First-principles data

Rh3Ni7 in C2/m by PBEsol → longitudinal sound speed in the polycrystalline material 5.992 km/s, vt (polycrystal) 3.187 km/s, ΘD (elastic) 470.1 K
cadmium selenide in P4₂/mnm, No. 136 by r²SCAN (remark: doubtful: the k-mesh, or the interpolation on it, may be too coarse) → R(589 nm) 20.42 %, n(589 nm) 2.627, Im(ñ) at 589 nm 0.224 [expt.: CdSe (P63mc): refractive index = 2.5 (infrared transparency range)]